Calculated properties

We ran PBEsol on rescaled r2SCAN geometries on a substrate-free layer, 0.22 nm thick, parallel to the (111) plane of Rh (Fm-3m) (1 atom thick, at 300 K, current in the [1-21] direction) (remark: not checked against measurements) and found that its ballistic conductance per width is 9.47 G₀/nm, its ballistic conductance per cross-sectional area is 3.36 ×10¹⁵ S/m², its ratio to the bulk's ballistic conductance per area is 1.45, its ratio to the bulk's conductivity (at the same constant relaxation time) is 1.51 and its share of the ballistic conductance in the majority spin channel is 31 %.
We ran ωB97M(2)//PBE0-D3(BJ) on the gas-phase reaction Ti(OMe)4(PH3) → Ti(OMe)4 + PH3 (remark: not checked against measurements; a ligand is only loosely held) and found that its bond dissociation enthalpy at 298 K is 9.6 kJ/mol.
When intact In–O bond near the amorphous HfO2/amorphous InGaZn4O7 interface (0.7 Å into the amorphous InGaZn4O7 from interface 2, total charge 0, reaction: among the atoms of In-O + H2O, a step that breaks Zn-O, O-Hf, Hf-O, Hf-O and O-H and forms In-O, Zn-O, Hf-O and O-H) is calculated with r2SCAN + transition-state theory with a kT/h prefactor (remark: one path at one site in one model; a more direct path may be much lower; not checked against measurements), the log10 of the zero-point-corrected forward rate per second (at 125 °C) is 7.6, the log10 of the zero-point-corrected forward rate per second (at 400 °C) is 10.0, the log10 of the zero-point-corrected reverse rate per second (at 125 °C) is 7.6 and the log10 of the zero-point-corrected reverse rate per second (at 400 °C) is 10.0.
When the reaction [C2H3O2]* + MoCl5 → Cl* + [C2H3O2]MoCl4* at a full inhibitor layer of acetic acid (bound by AcOH + OH* → C2H3O2* + H2O; 5.7 per nm²) on Co native oxide surface model: wurtzite CoO(0001), 5.7 OH/nm², all bridging (10 Pa gas pressure, 1.40 nm² cell) is calculated with transition-state theory on HSE06-D3(BJ)//r2SCAN+rVV10 (remark: not checked against measurements; from a constrained structure, not a true saddle; its electronic state is in doubt; other bonds change too; with estimated vibrations), the log10 of the reverse rate constant in s⁻¹ (400 °C) is 8.4.
We ran PBE0-D3(BJ)//ωB97X-D3(BJ) on the gas-phase abstraction Ru(dmbd)(CO)3 + OH → Ru(CH3C(CH2)C(CH2)CH2)(CO)3 + H2O (dmbd: 2,3-dimethylbutadiene) (remark: the same calculation in ωB97M-V missed its lab check on activation energies) and found that its activation enthalpy at 298 K (from separated reactants, doublet path) is -17.4 kJ/mol.
When the reaction HfCp(NMe2)3 → C11H22HfN3* + H* (by C-H scission; HfCp(NMe2)3 = (cyclopentadienyl)tris(dimethylamido)hafnium) at a full inhibitor layer of 3-hexyne (bound by hexyne → C6H9* + ½ H2; 3.2 per nm²) on clean (0001) facet of Ru (1.57 nm² surface unit cell) is calculated with optB88-vdW//r2SCAN+rVV10 (remark: not checked against measurements; a product has no bond to the surface, and might desorb), the reaction energy (from the separated reactants to the adsorbed products) is 0.32 eV.
When AlN(10-10), with one NH2 on each top Al and one H on each top N, after replacing 4.3 NH2 per nm² by Cl (surface unit cell of 0.93 nm²) is calculated with r2SCAN+rVV10, the mean Bader charge before the modification (surface Al bonded to 1 Cl of the added atoms) is 2.51 e, the mean Bader charge after the modification (surface Al bonded to 1 Cl of the added atoms) is 2.50 e, the mean length of the intact back bonds to N before the modification (surface Al bonded to 1 Cl of the added atoms) is 1.898 Å and the mean length of the intact back bonds to N after the modification (surface Al bonded to 1 Cl of the added atoms) is 1.872 Å.
When the dissociation of adsorbed H2O into adsorbed OH and H on Ni(111) is calculated with r2SCAN+rVV10//rev-vdW-DF2 (remark: not checked against measurements), the reaction energy (each species adsorbed separately) is -0.73 eV.